Calculated properties

[PBEsol+D3] In2PAs (space group P-4m2): atomic volume = 26.6 Å^3/atom
[DFT (PBEsol)] PbBr2, sheet, two layers, parallel, Br over Pb: ionization potential (IP) = 6.93 eV
[PBE+D3(BJ)] ZrS2, nanosheet: ΔE_f = -1.59 eV per atom
[HSE06@PBE] Sb2SeTe2, sheet, two layers, turned 180°, Te over Sb: calculated min. direct gap = 0.679 eV
[DFT-LDA] Ga2SeS, sheet (remark: doubtful): electron affinity = 3.82 eV
[rSCAN] monoclinic Pt2NiPdSi4 (space group Pm), superlattice period 1 + 1: DOS near E_F (about ±0.4 eV) = 0.258 states/eV per atom
[DFT (PBEsol)] rhombohedral WTeO6 (space group R-3), superlattice period 1 + 1: density ρ = 6.894 g/cm3, nearest-neighbor distance averaged over all atoms = 1.902 Å, unit cell dimension a = 5.087 Å, lattice constant c = 13.14 Å, average distance from Te to its 6 nearest neighbors = 1.914 Å, average distance from W to its 6 nearest neighbors = 1.900 Å
[PBE0@PBE] orthorhombic CdSeO4 (space group Cmcm): calculated band gap E_g = 4.23 eV
[PBE+D3(BJ)] GaSe, sheet, two layers, turned 180°, Se over Ga: electron affinity = 3.95 eV
[rSCAN] cubic BeFeNiSi (space group F-43m): calculated band gap E_g = 0.00 eV
[r2SCAN+D3(BJ)] InTe, nanosheet: electron affinity = 3.71 eV
[DFT (PBE)] PbSb2Te4, nanosheet, two stacked monolayers, same orientation, tellurium above deeper-lying tellurium: ionization potential (IP) = 4.75 eV